MACE-MPA-0 (machine-learned potential) run on Hf5MoCu2 (#139) finished: single-crystal elastic constant C44 = 51.90 GPa, νH = 0.393, aggregate compressional wave velocity VP = 3.681 km/s, aggregate shear-wave velocity VS = 1.546 km/s, θD from elastic constants = 195.4 K
DFT (LDA) run on SrTi2HfO6 (P4/mmm) finished: N(E) within ~0.2 eV of EF = 0.438 states/eV per atom
hybrid DFT (HSE06) run on KRuO3 (#14) finished: formation energy per atom = -1.25 eV per atom
DFT (PBEsol) run on GdKSe2 (#166) finished: magnetic moment per atom = 1.75 Bohr magnetons per atom
DFT (PBEsol) run on ZrTaPt8 (Cmmm), on the lattice of ZrTaAu8 finished: N(E) within ~0.2 eV of EF = 1.458 states/eV per atom
DFT (LDA) run on carbon ditelluride (CTe2) (#60) finished: volume = 30.8 Å³/atom
DFT (r2SCAN) run on La2Rh2PdSn3 (#38) finished: N(E) within ~0.2 eV of EF = 0.572 states/eV per atom
hybrid DFT (HSE06) run on Cr4PdAlS8 (#216), parallel magnetic moments finished: computed band gap = 0.00 eV